Simulation summary

Formula	Symmetry	Functional	Modulus of rigidity (G) [GPa]	Young's modulus (Y) [GPa]
O12STe3	P-1	r²SCAN+D4	52	119